Calculated properties

[r2SCAN+rVV10] copper monosulfide (No. 164): density ρ = 4.79 g cm⁻³, atomization energy per atom = 3.89 eV/atom, density of states at the Fermi energy = 0.552 per eV per atom; vs experiment: CuS (P63/mmc): density 4.68 g/cm³, cohesive energy 668 kJ/mol (heats of formation)
[r2SCAN+U] La3ScO6 (No. 11), non-spin-polarized: density ρ = 6.16 g cm⁻³
[DFT (r2SCAN)] AgMg2(PO4)2 (No. 14): density ρ = 3.81 g cm⁻³, decomposition energy (negative if stable) = 34 meV/atom, atomization energy per atom = 5.10 eV/atom
[DFT (r2SCAN)] SrInAlO4 (No. 107): density ρ = 5.91 g cm⁻³, decomposition energy (negative if stable) = 222 meV/atom, atomization energy per atom = 5.30 eV/atom